AlCo3Ga2 in I4/mmm, I4/mmm chemical order, 56% hetero-pairs; MS-B86bl; near-Fermi-level density of states (DOS, window half-width ≈ 0.4 eV): 0.555 states/eV per atom
FeRuCo16 in C2/m; r²SCAN; near-Fermi-level density of states (DOS, window half-width ≈ 0.4 eV): 0.734 states/eV per atom; spin polarisation near the Fermi level: -60.40 %; largest local spin magnetic moment μ_spin: 2.986 μ_B
Ti7Mo6 in R-3m, +0.75% biaxial strain in the (0001) plane; r²SCAN; near-Fermi-level density of states (DOS, window half-width ≈ 0.4 eV): 1.038 states/eV per atom; total energy per atom referenced to zero strain: 1.572 meV/atom; avg. in-plane stress (+ = tension): 2.285 GPa
Hf4NiPb4Pd7 in P-43m; LDA; near-Fermi-level density of states (DOS, window half-width ≈ 0.4 eV): 0.468 states/eV per atom